Simulation summary

Task: estimate the LC-ωPBE-D3(BJ)/SMD//B3LYP-D4 result for the aqueous cleavage of the Si-N bond of Si(NH2)2F-NHSiH3 (a cluster model of silicon nitride) by water (helped by acetic acid) (3 additional explicit waters, etchant concentration 1 mol/L, associative mechanism, alternative to the lowest-energy path located) (remark: this method missed its lab check; ωB97M-V's Si-N barriers are far below those from measured etch rates).
Answer: largest free energy barrier at 25 °C measured from the reactants or any preceding minimum 34.8 kJ/mol

Q: What does ωB97M-V//ωB97X-D3(BJ) give for the gas-phase reaction Hf(CH3)2Cp2 + C6H5OH → Hf(OC6H5)(CH3)2Cp + CpH (second reactant: a molecular model of a phenolic hydroxyl; surface modeled: an oxidised carbon mask, or a resist)?
A: The κ_Eckart (highest TS, 100 °C) is 3.1, the κ_Eckart (highest TS, 200 °C) is 1.9, the κ_Eckart (highest TS, 300 °C) is 1.6 and the κ_Eckart (highest TS, 400 °C) is 1.4.

Q: What does LDA give for AlN (wurtzite), Ca content 16.7% and Zr content 16.7% of cation sites ((0001) monodomain film, in-plane biaxial strain 0%, a single quasi-random Al32Ca8Zr8N48 configuration) (remark: not checked against measurements)?
A: The elastic stiffness C11 is 266 GPa, the elastic stiffness C12 is 138 GPa, the elastic stiffness C13 is 123 GPa, the elastic stiffness C33 is 207 GPa and the elastic stiffness C44 is 78 GPa.

Task: estimate the LC-ωPBE-D3(BJ)/SMD//B3LYP-D4 result for the aqueous cleavage of the Si-H bond of Si(SiH3)(OH)2-H (a cluster model of silicon) by water (3 further explicit waters, in pure water, associative path) (remark: this method missed its lab check).
Answer: largest free energy barrier at 25 °C measured from the reactants or any preceding minimum 97.6 kJ/mol and log10 of the pseudo-first-order Eyring rate constant per bond in s⁻¹ at 25 °C in pure water -4.3

Q: What does r2SCAN+rVV10//rev-vdW-DF2 give for Rh(211) with adsorbed CH3Cl (remark: the same calculation in rev-vdW-DF2 missed its lab check on binding energies; the slab's lower magnetic state isn't used)?
A: The Gibbs adsorption energy within the harmonic approximation at 200 °C and 10 Pa is 0.05 eV, the Gibbs adsorption energy within the harmonic approximation at 300 °C and 10 Pa is 0.26 eV and the Gibbs adsorption energy within the harmonic approximation at 400 °C and 10 Pa is 0.47 eV.

Q: What does optB88-vdW//rev-vdW-DF2 give for the step in which adsorbed CH3CHC(O)CHCCHC and adsorbed O react to give adsorbed CH2CHC(O)CHCCHC and adsorbed OH on Ru(0001) (remark: the same calculation in rev-vdW-DF2 missed its lab check)?
A: The activation energy relative to the separately adsorbed reactants is 1.43 eV.

Task: estimate the r2SCAN+rVV10 with HSE06 band edges result for the I_Te defect in α-As2Te3 (space group #12) (4i site, CN = 3 (As), d_avg = 2.82 Å, optimal growth limit for incorporation, with μ_I − μ_I(elemental) = -1.06 eV and μ_Te − μ_Te(elemental) = -0.01 eV) (remark: a lower state may be missing; not checked against measurements).
Answer: E_f(q = +1, E_F = E_VBM) 0.86 eV, E_f(q = 0, E_F = E_VBM) 1.34 eV, E_f(q = -1, E_F = E_VBM) 1.73 eV and formation energy ΔE_f with the Fermi level at the center of the bandgap 1.24 eV

Task: estimate the HSE06 on r2SCAN geometries result for a Ga atom (neighbours O at 1.82, 1.85, 1.89 and 1.96 Å; nearest metal Zn at 2.87 Å; 1.78 Å from the defect) at an O vacancy (charge +1; the missing O was bonded to 3 Ga; nearest metals Ga at 1.6 Å, Ga at 1.8 Å, Ga at 1.9 Å, Ga at 3.3 Å and Zn at 3.5 Å) in amorphous gallium zinc oxide with an atomic Ga:Zn ratio of 2:1 (remark: a learned potential made the glass; it may ionize in a larger cell; this form is never the stable one in HSE06).
Answer: s contribution to the local spin moment in the PAW sphere 0.008 electrons, α minus β p-electron population in the atom's PAW sphere 0.002 electrons and n_d↑ − n_d↓ in the atom's PAW sphere 0.002 electrons

Q: What does r²SCAN give for an O atom (bonded to 1 In, 1 Ga and 1 Zn; 3.56 Å from the defect) at interstitial H (charge +1; as a hydroxyl; nearest metals Zn at 2.5 Å, Ga at 2.5 Å, Zn at 2.5 Å, Ga at 2.7 Å and Zn at 3.0 Å) in InGaZnO4 in a low-density amorphous state at 5.53 g/cm³ (remark: such values missed their lab check; a learned potential made the glass)?
A: The oxygen-17 quadrupolar coupling C_Q is 5.62 MHz and the EFG tensor asymmetry is 0.28.

Task: estimate the scalar-relativistic MP2 result for an isolated Rb⁰–Re⁰ atom pair (zero of energy at infinitely separated atoms, lowest electronic state obtained) (remark: not checked against measurements; lacks spin-orbit coupling, which matters here).
Answer: energy relative to the separated atoms at R = 1.1 Å 144.7 eV, energy relative to the separated atoms at R = 1.2 Å 93.36 eV, energy relative to the separated atoms at R = 1.3 Å 61.12 eV, energy relative to the separated atoms at R = 1.4 Å 40.47 eV, energy relative to the separated atoms at R = 1.5 Å 26.89 eV and energy relative to the separated atoms at R = 1.6 Å 17.74 eV

Task: estimate the optB88-vdW//rev-vdW-DF2 result for adsorbed SiH2F on silicon-terminated MoSi2(10-11) (hexagonal polymorph) (remark: the same calculation in rev-vdW-DF2 missed its lab check; the surface itself rearranges; a pose with a barely broken bond is lower; some starts fell apart, so it may be short-lived).
Answer: formation energy relative to HF(g), SiH4(g) and H2(g) -1.79 eV

Q: What does HSE06 on r2SCAN+rVV10 geometries give for vacancy-compensated Mn-doped ZrO2 in the antipolar Pbca structure, 3.12% Mn on cation sites, 1.56% V_O on O sites (fully relaxed, single Zr31MnO63 SQS) (remark: not checked against measurements)?
A: The energy above the polar orthorhombic phase (Pca2_1) is -5.2 meV per formula unit.